Calculated properties

orthorhombic Ho2Ir2Zn (space group Immm, No. 71) was studied in DFT-r2SCAN, where its D_calc equals 13.27 g/cm³, its energy relative to competing phases equals -37 meV per atom and its D(E_F) equals 0.44 per eV per atom.
the cubic TiW2Re(311) surface (space group F-43m, No. 216) was studied in DFT-r2SCAN, where its surface formation energy equals 3.74 J/m^2.
Within r2SCAN+rVV10, MgZn4Te5 (space group I-4) is found to have an E_form of -0.62 eV atom⁻¹.
Within r2SCAN+rVV10, tetragonal LaScGa (space group P4/nmm, No. 129) is found to have a largest local moment of 0.30 μB, a magnetic polarization J of 0.15 T, an absolute DOS spin polarization at E_F of 66 % and an energy of the lowest non-ferromagnetic order relative to the ferromagnetic state of 32 meV per magnetic atom.
Within DFT-r2SCAN, the monoclinic Y3Ni19B10(11-1) surface (space group C2/m, No. 12) (spin polarisation off) is found to have a surface formation energy of 2.15 J/m^2.
LuSc2N3 (space group P-3m1) was studied in DFT-r2SCAN, where its E_form equals -2.12 eV atom⁻¹.
Within RPBE, the (10-1) surface of Sc6O5 (space group C2/m) (remark: on (10−1), next to Sc) is found to have a dissociative adsorption barrier of gas-phase H2 (RPBE) of 0.598 eV, a DFT-RPBE transition state energy for dissociative chemisorption of H2 of 0.60 eV and a RPBE dissociative adsorption energy of H2 (adjacent fragments) of -0.49 eV.
Within r2SCAN+rVV10, against HSE06's band edges, a substitutional Mn impurity at the Si site (Mn_Si) in monoclinic Ag2CdSiTeSe3 (space group Cm, No. 8) is found to have a donor ionisation energy (E_C − E_D) of 1.16 eV, a defect acceptor level above the valence band edge of 0.47 eV and a deepest defect transition level, from the nearer of the VBM and CBM of 0.47 eV.
the monoclinic Cu2CdSiTe3Se(010) surface (space group Cm, No. 8) was studied in r2SCAN+rVV10, where its surface formation energy equals 0.64 J/m^2.
the orthorhombic Ba3SnO4(301) surface (space group Pmn21, No. 31) was studied in DFT-r2SCAN (remark: may be polar), where its surface formation energy equals 0.48 J/m^2.
Within DFT-r2SCAN, tetragonal CsAgO (space group I4/mmm, No. 139) is found to have a G of 9 GPa and an E-modulus of 25 GPa.
As measured, Gd (P63/mmc) has a shear modulus of 22.3 GPa (low reliability) and a Young's modulus of 54.8 GPa (α (hcp), 300 K). Within DFT-r2SCAN, hcp Gd is found to have a G of 26 GPa and an E-modulus of 63 GPa.